{"formula": "TaTiO4", "case": "(010)-cut slab, around 11 Å in thickness, indices relative to the ordered structure's axes, outermost O exchanged for Se", "xc": "r2SCAN", "density of states within about 0.2 eV of the Fermi level [states/eV per atom]": 0.141, "spin polarisation near the Fermi level [%]": 97.63, "largest spin moment on one atom [μB]": 0.772}
{"formula": "SnY2C", "sg": "#194", "case": "(11-20) slab, t_film = 5.4 Å", "xc": "EV93", "remark": "doubtful", "density of states within about 0.2 eV of the Fermi level [states/eV per atom]": 0.545}
{"formula": "Sn4CdSe5", "case": "(001)-cut slab, ~15 Å thick ({100} of the parent cubic lattice)", "xc": "LDA", "density of states within about 0.2 eV of the Fermi level [states/eV per atom]": 0.150}
{"formula": "Sr2Ni3", "case": "(110) film, about 9 Å thick, with Ba for the outermost Sr", "xc": "r2SCAN", "density of states within about 0.2 eV of the Fermi level [states/eV per atom]": 0.856}
{"formula": "PdRhLa2Ge4", "sg": "#38", "xc": "PBEsol", "density of states within about 0.2 eV of the Fermi level [states/eV per atom]": 0.478, "shear modulus (Hill average) [GPa]": 43.59, "Young's modulus (Hill average) [GPa]": 115.0, "Poisson's ratio (Hill average)": 0.319, "longitudinal speed of sound in a polycrystal [km/s]": 4.542, "transverse speed of sound in a polycrystal [km/s]": 2.343}
{"formula": "InTiHf3", "sg": "#63", "xc": "PBEsol", "density of states within about 0.2 eV of the Fermi level [states/eV per atom]": 0.950}
{"formula": "CuAgTeO", "sg": "#129", "case": "(100) slab, t_film = 3.8 Å", "xc": "PBEsol", "remark": "doubtful", "density of states within about 0.2 eV of the Fermi level [states/eV per atom]": 0.342}
{"formula": "Pt2Mg5Ba", "sg": "#71", "case": "(010) slab, t_film = 8.2 Å", "xc": "LDA", "remark": "doubtful", "density of states within about 0.2 eV of the Fermi level [states/eV per atom]": 0.504}
{"formula": "Cu3Ni", "sg": "#139", "case": "(100) slab, t_film = 5.3 Å", "xc": "WC", "density of states within about 0.2 eV of the Fermi level [states/eV per atom]": 0.717}
{"formula": "ZrTi3Nb3", "sg": "P21/m", "case": "(110) surface, 7.7 Å film", "xc": "PBEsol", "density of states within about 0.2 eV of the Fermi level [states/eV per atom]": 1.420}
{"formula": "Pd6Y2B", "sg": "#166", "case": "(0001) slab, t_film = 9.3 Å", "xc": "r2SCAN+SOC", "density of states within about 0.2 eV of the Fermi level [states/eV per atom]": 0.406}
{"formula": "NiPt5", "case": "(010)-cut slab, ~12 Å thick", "xc": "PBEsol", "density of states within about 0.2 eV of the Fermi level [states/eV per atom]": 1.646, "spin polarisation near the Fermi level [%]": -32.69, "largest spin moment on one atom [μB]": 0.759}
{"formula": "Pd3V", "case": "(111)-cut slab, ca. 11 Å thick, outermost palladium exchanged for platinum", "xc": "r2SCAN", "density of states within about 0.2 eV of the Fermi level [states/eV per atom]": 0.974, "spin polarisation near the Fermi level [%]": 40.28, "largest spin moment on one atom [μB]": 1.950}
{"formula": "LaBa4O5", "sg": "#79", "case": "(100) slab, t_film = 12.8 Å", "xc": "WC", "density of states within about 0.2 eV of the Fermi level [states/eV per atom]": 0.315}
{"formula": "AlGaInSb3", "sg": "#38", "case": "(110) slab, t_film = 8.2 Å", "xc": "r2SCAN", "remark": "doubtful: the cells may differ in a second way, such as a distortion that only some of them made, so their differences needn't come from the stated change", "density of states within about 0.2 eV of the Fermi level [states/eV per atom]": 0.275}
{"formula": "NiIr3", "sg": "#139", "case": "(100) slab, t_film = 7.5 Å", "xc": "r2SCAN", "density of states within about 0.2 eV of the Fermi level [states/eV per atom]": 1.550}